When AgIn(SeO4)2 (C2/m, no. 12) is calculated with r2SCAN, the high-frequency edge of the phonon DOS is 960 1/cm, the ωLO,max at Γ is 960 1/cm, the arithmetic mean of the phonon frequencies is 368 1/cm, the ΘD from the first moment of the phonon DOS is 705 K, the max. phononic bandgap width is 254 1/cm and the zero-point energy is 68.4 meV/atom. When TaW3 (Cmcm) is calculated with r2SCAN, the high-frequency edge of the phonon DOS is 220 1/cm, the arithmetic mean of the phonon frequencies is 163 1/cm, the ΘD from the first moment of the phonon DOS is 312 K, the max. phononic bandgap width is 0 1/cm, the zero-point energy is 30.3 meV/atom and the cV(298 K) is 0.129 J/g·K. When SrBPO5 (P3121) is calculated with r2SCAN, the high-frequency edge of the phonon DOS is 1269 1/cm, the ωLO,max at Γ is 1269 1/cm, the arithmetic mean of the phonon frequencies is 538 1/cm, the ΘD from the first moment of the phonon DOS is 1033 K, the max. phononic bandgap width is 42 1/cm and the zero-point energy is 100.1 meV/atom. We ran r2SCAN on half-Heusler VCoSn and found that its high-frequency edge of the phonon DOS is 330 1/cm, its ωLO,max at Γ is 330 1/cm, its arithmetic mean of the phonon frequencies is 208 1/cm, its ΘD from the first moment of the phonon DOS is 398 K, its max. phononic bandgap width is 27 1/cm and its zero-point energy is 38.6 meV/atom. We ran r2SCAN+rVV10 on Mg2TeS (I-42d, no. 122) and found that its high-frequency edge of the phonon DOS is 386 1/cm, its ωLO,max at Γ is 386 1/cm, its arithmetic mean of the phonon frequencies is 203 1/cm, its ΘD from the first moment of the phonon DOS is 389 K, its max. phononic bandgap width is 16 1/cm and its zero-point energy is 37.7 meV/atom. When indium beta-alumina (InAl11O17) is calculated with r2SCAN, the high-frequency edge of the phonon DOS is 1043 1/cm, the arithmetic mean of the phonon frequencies is 477 1/cm, the ΘD from the first moment of the phonon DOS is 915 K, the max. phononic bandgap width is 124 1/cm, the zero-point energy is 88.7 meV/atom and the cV(298 K) is 0.687 J/g·K. We ran r2SCAN on SrCaO2 (P4/mmm, no. 123) and found that its high-frequency edge of the phonon DOS is 527 1/cm, its ωLO,max at Γ is 527 1/cm, its arithmetic mean of the phonon frequencies is 246 1/cm, its ΘD from the first moment of the phonon DOS is 473 K, its max. phononic bandgap width is 0 1/cm and its zero-point energy is 45.8 meV/atom. When lithium propanoate (P2_1/c, no. 14) is calculated with r2SCAN+rVV10, the high-frequency edge of the phonon DOS is 3113 1/cm, the arithmetic mean of the phonon frequencies is 1099 1/cm, the ΘD from the first moment of the phonon DOS is 2108 K, the max. phononic bandgap width is 1357 1/cm, the zero-point energy is 204.4 meV/atom and the cV(298 K) is 1.40 J/g·K. We ran r2SCAN+rVV10 on KHC2O4 (P21/c) and found that its high-frequency edge of the phonon DOS is 2388 1/cm, its ωLO,max at Γ is 2388 1/cm, its arithmetic mean of the phonon frequencies is 699 1/cm, its ΘD from the first moment of the phonon DOS is 1341 K, its max. phononic bandgap width is 433 1/cm and its zero-point energy is 130.0 meV/atom. We ran r2SCAN on AgIrF5 (C2/c) and found that its high-frequency edge of the phonon DOS is 615 1/cm, its ωLO,max at Γ is 600 1/cm, its arithmetic mean of the phonon frequencies is 266 1/cm, its ΘD from the first moment of the phonon DOS is 510 K, its max. phononic bandgap width is 65 1/cm and its zero-point energy is 49.4 meV/atom. When Ba4MnGa2S6F4 (Cmce, no. 64) is calculated with r2SCAN, the high-frequency edge of the phonon DOS is 407 1/cm, the ωLO,max at Γ is 405 1/cm, the arithmetic mean of the phonon frequencies is 184 1/cm, the ΘD from the first moment of the phonon DOS is 352 K, the max. phononic bandgap width is 0 1/cm and the zero-point energy is 34.2 meV/atom. When MnThTe3 (Cmcm, no. 63) is calculated with r2SCAN+rVV10, the high-frequency edge of the phonon DOS is 222 1/cm, the ωLO,max at Γ is 222 1/cm, the arithmetic mean of the phonon frequencies is 103 1/cm, the ΘD from the first moment of the phonon DOS is 198 K, the max. phononic bandgap width is 39 1/cm and the zero-point energy is 19.2 meV/atom.